A freestanding 0.96-nm-diameter nanowire oriented along the [2-1-10] direction of Os (#194) (14 atoms per period) was studied in RPBE on rescaled r2SCAN geometries (remark: functionals differ widely on its moments), where its maximum atomic magnetic moment equals 0.00 μB.
A freestanding 1.28-nm-diameter nanowire oriented along the [001] direction of MoSi₂ (#139) (75 atoms per unit cell, composition Mo₂₅Si₅₀) was studied in PBEsol on rescaled r2SCAN geometries (remark: functionals differ widely on its moments; its moments gain little, and may vanish with more k-points), where its maximum atomic magnetic moment equals 0.00 μB.
Within RPBE on rescaled r2SCAN geometries, a free-standing 1.1 nm thick (100) film of CoSi (P213) (20 atomic layers, both faces Co/Si-terminated and cut 0.87 Å above the next Co/Si layer, with 5.2 F atoms/nm² adsorbed in an ordered layer on the top face) (remark: functionals differ widely on its moments) is found to have a maximum atomic magnetic moment of 0.27 μB, a lowest site magnetic moment (largest moment taken as positive) of -0.07 μB and a summed site magnetic moments Σm_i per 21-atom cell of 0.38 μB.
A freestanding 0.44 nm thick membrane with (11-20) surface orientation, made of WC (#187) (3 monolayers) was studied in r²SCAN (remark: magnetic here, unlike the bulk, perhaps spuriously; functionals differ widely on its moments; another spin state competes), where its maximum atomic magnetic moment equals 0.22 μB, its lowest site magnetic moment (largest moment taken as positive) equals -0.03 μB and its summed site magnetic moments Σm_i per 6-atom cell equals 0.44 μB.
Within RPBE on rescaled r2SCAN geometries, a free-standing 0.19 nm thick (100) film of Mo3Al (Pm-3n) (1 atomic layer, both faces Al/Mo-terminated) (remark: functionals differ widely on its moments) is found to have a maximum atomic magnetic moment of 1.26 μB, a lowest site magnetic moment (largest moment taken as positive) of -1.26 μB and a summed site magnetic moments Σm_i per 3-atom cell of 0.00 μB.
A free-standing 1.76 nm thick (11-20) film of TaN (P-6m2) (12 atomic layers) was studied in r²SCAN (remark: magnetic here, unlike the bulk, perhaps spuriously), where its maximum atomic magnetic moment equals 0.45 μB, its lowest site magnetic moment (largest moment taken as positive) equals 0.00 μB and its summed site magnetic moments Σm_i per 24-atom cell equals 1.10 μB.
A freestanding 0.96-nm-diameter nanowire oriented along the [100] direction of AlCo (#221) (18 atoms per unit cell, composition Al₉Co₉) was studied in RPBE on rescaled PBEsol geometries, where its maximum atomic magnetic moment equals 1.42 μB, its lowest site magnetic moment (largest moment taken as positive) equals -0.16 μB and its summed site magnetic moments Σm_i per 18-atom cell equals 3.10 μB.
Within RPBE on rescaled r2SCAN geometries, a free-standing 0.76 nm thick (100) film of Rh (Fm-3m) (4 atomic layers, with 6.9 F atoms/nm² adsorbed in an ordered layer on the top face) (remark: functionals differ widely on its moments) is found to have a maximum atomic magnetic moment of 0.00 μB.